Simulation summary

According to PET-OMat-S (machine-learned potential), a neutral Ga self-interstitial ($\mathrm{Ga_{i}}$) in Al$_{4}$GaAs$_{5}$ (Imm2) (30-atom cell, chemical potentials of the pure elements) has a defect formation energy of 2.44 eV.
According to PW91, Cs$_{2}$Se$_{3}$ (100) (Cmc2$_{1}$) (8.1 Å slab) has an electron affinity of 3.31 eV.
According to LDA, lacunar spinel GaMo$_{4}$S$_{8}$ (001) (F$\bar{4}$3m) (14.5 Å slab) has a density of states within about 0.2 eV of the Fermi level of 0.542 states/eV per atom and a largest spin moment on one atom of 0.001 μB.
At the GGA-PBE level, FeMg$_{2}$SrH$_{8}$ (10$\bar{1}$0) (P$\bar{3}$m1) (7.8 Å slab) (remark: doubtful) shows a distance between the film's outermost nuclei of 6.518 Å and a shortest distance between two atoms of 1.573 Å.
According to GGA-PBEsol, an As-for-P substitution ($\mathrm{As_{P}}$) (site 2 of 3) in Mo$_{4}$NbTaP$_{6}$ (Cm) (substitution level 1/12) has a substitution energy of 0.94 eV.
At the GGA-PBE level, an Al-for-Si substitution ($\mathrm{Al_{Si}}$) (site 1 of 3) in SnSi$_{3}$Ge$_{4}$ (R3m) (substitution level 1/12) shows a density of states within about 0.4 eV of the Fermi level of 0.092 states/eV per atom.
At the PET-MAD-S 1.6 (machine-learned potential) level, GaIn$_{3}$Sb$_{4}$ (Cm) shows a shear modulus (Hill average) of 22.39 GPa, a Young's modulus (Hill average) of 57.37 GPa, a Poisson's ratio (Hill average) of 0.281, a Vickers hardness (empirical estimate) of 3.381 GPa, a longitudinal speed of sound in a polycrystal of 3.625 km/s and a transverse speed of sound in a polycrystal of 2.000 km/s.
According to LDA, ZrHfN$_{2}$ (P$\bar{6}$m2) has a density of states within about 0.4 eV of the Fermi level of 0.244 states/eV per atom.